Simulation summary

Q: What does DFT-r2SCAN give for TiHfBC in Cmcm?
A: The ρ_calc is 8.88 g/cm^3, the E_compound − E_competing phases is 23 meV/atom, the cohesive energy Ec is 7.19 eV atom⁻¹ and the density of states at the Fermi energy is 0.32 per eV per atom.

Task: estimate the DFT-r2SCAN result for Mo2TaO6 in P42/mnm.
Answer: ρ_calc 7.50 g/cm^3, E_compound − E_competing phases 56 meV/atom and cohesive energy Ec 6.41 eV atom⁻¹

Experiment gives BiVO4 (pucherite, Pbcn) a density of 6.69 g/cm³.
Q: What does r²SCAN+rVV10 give for tetragonal scheelite BiVO4 in I41/a?
A: The ρ_calc is 7.13 g/cm^3, the E_compound − E_competing phases is -72 meV/atom and the cohesive energy Ec is 5.32 eV atom⁻¹.

Task: estimate the DFT-r2SCAN result for Ni2Ba2GeP in C2/m.
Answer: ρ_calc 5.77 g/cm^3, cohesive energy Ec 4.21 eV atom⁻¹ and density of states at the Fermi energy 0.605 per eV per atom

Q: What does r²SCAN+rVV10 give for ScMgSi2Te6 in R3?
A: The ρ_calc is 5.01 g/cm^3, the E_compound − E_competing phases is 54 meV/atom, the cohesive energy Ec is 3.65 eV atom⁻¹ and the density of states at the Fermi energy is 0.74 per eV per atom.

Task: estimate the DFT-r2SCAN result for Zr7Zn2N10 in C2/m.
Answer: ρ_calc 5.85 g/cm^3, E_compound − E_competing phases 40 meV/atom, cohesive energy Ec 6.30 eV atom⁻¹ and density of states at the Fermi energy 0.08 per eV per atom

Q: What does DFT-r2SCAN give for Zr19Te36 in P-3m1?
A: The ρ_calc is 6.07 g/cm^3, the E_compound − E_competing phases is 21 meV/atom, the cohesive energy Ec is 4.50 eV atom⁻¹ and the density of states at the Fermi energy is 0.35 per eV per atom.

Q: What does r²SCAN+U give for Fe6ZnCa5Te6O36 in P3?
A: The ρ_calc is 4.83 g/cm^3 and the E_compound − E_competing phases is 67 meV/atom.

Q: What does r²SCAN+D4 give for VSr3Se5 in Pnma?
A: The ρ_calc is 4.70 g/cm^3 and the E_compound − E_competing phases is 106 meV/atom.

Task: estimate the r²SCANh result for LiYMg7Zn15N16 in P3m1.
Answer: ρ_calc 5.58 g/cm^3

Q: What does DFT-r2SCAN give for NiZr2Si4SbTe in Cmmm?
A: The ρ_calc is 6.14 g/cm^3, the cohesive energy Ec is 5.01 eV atom⁻¹ and the density of states at the Fermi energy is 0.162 per eV per atom.

Q: What does DFT-r2SCAN give for CuMg2 in I4/mcm?
A: The ρ_calc is 3.49 g/cm^3, the E_compound − E_competing phases is 8 meV/atom, the cohesive energy Ec is 2.53 eV atom⁻¹ and the density of states at the Fermi energy is 0.33 per eV per atom.